DFT results

Q: What does PBE give for Ca3Zn6As3BiP2 (space group P31m) (+1.6% uniaxial strain parallel to [11-20])?
A: The energy relative to the unstrained cell is 1.633 meV/atom and the uniaxial stress, positive in tension is 1.581 GPa.

Q: What does MACE-MPA-0 (machine-learned potential) give for Sr2HfTiO6 (space group Amm2) (+4.5% shear strain between [001] and [100])?
A: The energy relative to the unstrained cell is 6.650 meV/atom and the shear stress is 3.541 GPa.

Q: What does PET-OMat-S (machine-learned potential) give for the lanthanum nickel mercury silicide LaNiHgSi (space group Cmmm) ((001) in-plane biaxial strain of -1%)?
A: The energy relative to the unstrained cell is 1.801 meV/atom and the mean in-plane stress, positive in tension is -1.440 GPa.

Q: What does PET-OMAD-S (machine-learned potential) give for monoclinic BaBiO3 (space group C2/m) (+1% uniaxial strain along [010])?
A: The energy relative to the unstrained cell is 0.628 meV/atom and the uniaxial stress, positive in tension is 1.246 GPa.

Q: What does PBE give for ZnSnCSe (space group I212121) (uniaxially strained by +1.5% along [010], zero transverse strain)?
A: The energy relative to the unstrained cell is 1.386 meV/atom and the uniaxial stress, positive in tension is 1.686 GPa.

Q: What does GFN1-xTB (tight binding) give for the gallium aluminum oxide Ga3AlO6 (space group Cm) (uniaxially strained by +2% along [010], zero transverse strain)?
A: The energy relative to the unstrained cell is 2.846 meV/atom and the uniaxial stress, positive in tension is 4.051 GPa.

Task: estimate the r2SCAN result for Si11GeN16 (space group P1) (-1% uniaxial strain parallel to [001]).
Answer: energy relative to the unstrained cell 1.274 meV/atom and uniaxial stress, positive in tension -3.585 GPa

Q: What does PBE+D3(BJ) give for Ga8TeSe7 (space group P3m1) (+1.5% uniaxial strain parallel to [11-20])?
A: The energy relative to the unstrained cell is 1.297 meV/atom and the uniaxial stress, positive in tension is 1.174 GPa.

Task: estimate the PET-OMat-S (machine-learned potential) result for MnFe2Ni3 intermetallic (space group Pmmm) ((100) in-plane biaxial strain of -0.75%).
Answer: energy relative to the unstrained cell 1.285 meV/atom and mean in-plane stress, positive in tension -2.481 GPa

Q: What does PBEsol+D3 give for Cd5ZnO6 (space group P-3m1) (+1.5% biaxial strain in the (0001) plane)?
A: The energy relative to the unstrained cell is 3.298 meV/atom and the mean in-plane stress, positive in tension is 2.886 GPa.

Task: estimate the rSCAN result for Mo2S3Se (space group P3m1) (+3% uniaxial strain along [1-100], other dimensions held) (remark: doubtful: it includes the strain energy of another functional's geometry).
Answer: energy relative to the unstrained cell -0.822 meV/atom

Q: What does PET-OMAD-S (machine-learned potential) give for the scandium titanium nitride ScTi3N4 (space group Pm-3m) ((001) in-plane biaxial strain of +2%)?
A: The energy relative to the unstrained cell is 12.88 meV/atom and the mean in-plane stress, positive in tension is 10.08 GPa.

Q: What does PET-OMat-S+D3(BJ) (machine-learned potential) give for diantimony triselenide (Sb2Se3) (space group Pnma) (-1.5% uniaxial strain parallel to [001])?
A: The energy relative to the unstrained cell is 0.812 meV/atom and the uniaxial stress, positive in tension is -0.671 GPa.

Q: What does r2SCAN give for alpha-divanadium pentoxide (space group Pmmn) (-3.6% biaxial (001) strain at constant perpendicular cell length)?
A: The energy relative to the unstrained cell is 39.49 meV/atom and the mean in-plane stress, positive in tension is -14.18 GPa.

Q: What does PET-OMat-S (machine-learned potential) give for rock-salt ScAs (space group Fm-3m) (+2% biaxial strain in the (001) plane, other dimensions held)?
A: The energy relative to the unstrained cell is 10.56 meV/atom and the mean in-plane stress, positive in tension is 3.856 GPa.

Q: What does MACE-MPA-0 (machine-learned potential) give for Cu3NbSe2S2 (space group Cmm2) (-0.5% biaxial strain in the (001) plane)?
A: The energy relative to the unstrained cell is 0.321 meV/atom and the mean in-plane stress, positive in tension is -0.462 GPa.